Calculated properties

Compound & Symmetry & Case & Functional & Result \\
\hline
GaAlP2 & P-4m2 & - & PBE & lowest zone-center optical phonon frequency (negative if imaginary) 122.8 cm-1; one-third of the trace of the high-frequency dielectric tensor 9.336; static refractive index n(0) averaged over directions 3.055 \\
CuCd$_3$ & Pm$\bar{3}$m, no. 221 & - & PBE & elastic modulus C$_{44}$ 9.49 GPa; ν (Hill average) 0.421; polycrystalline longitudinal elastic wave velocity v$_l$ 2.980 km/s; transverse sound velocity v$_t$ of the polycrystalline aggregate 1.103 km/s; θ$_D$^el 139.6 K \\
GaAl$_2$As$_3$ & P3m1, no. 156 & - & PBEsol & calculated E$_{gap}$ 1.1 eV \\
MgCd$_2$ZnSe$_4$ & I$\bar{4}$, no. 82 & +2.4% biaxial strain in the (001) plane, other dimensions held & PBE & hole effective mass (harmonic mean over directions) 0.249 m0; strain energy per atom 8.714 meV per atom; mean in-plane stress (negative in compression) 2.201 GPa \\